Computed values

Task: estimate the r2SCAN + a Boltzmann-Landauer line model result for a polycrystalline hcp Ru interconnect line with a 1 nm nonconducting liner (trench twice as deep as wide, 295 K, diffuse walls, grain length three times the conductor's width) (remark: not checked against measurements; some of the line model's inputs missed their lab checks; the functionals differ widely on the bulk resistivity; the grain boundaries' resistance may not be converged).
Answer: resistance per length (12 nm wide trench) 535 Ω/μm